{"formula": "rutile GeO2", "sg": "P42/mnm", "case": "Al on Ge's site next to N on O's site, charge +1, spin 1/2, about C1 symmetry, nucleus: Ge with 5 O at 1.84 to 1.92 Å and 1 N at 1.94 Å, 1.94 Å from the atom with the most spin", "xc": "PBEsol on HSE06 geometries", "remark": "this charge is never the stable one; the isotropic part lacks core polarization", "⁷³Ge Fermi contact hyperfine interaction [MHz]": 13.8, "⁷³Ge axial hyperfine parameter b (defined by A∥ = a + 2b) [MHz]": 0.31}
{"formula": "Ge", "case": "substitutional cadmium atom, at the measured lattice, charge 0, spin 1, about C3v symmetry, nucleus: Ge with 4 Ge at 2.45 to 2.46 Å, 3.94 Å from the atom with the most spin, mean of 6 alike", "xc": "r²SCAN on HSE06 geometries", "remark": "probably depends on the cell's size; sensitive to the k-mesh; the isotropic part lacks core polarization", "⁷³Ge Fermi contact hyperfine interaction [MHz]": -1.97, "⁷³Ge axial hyperfine parameter b (defined by A∥ = a + 2b) [MHz]": -1.01}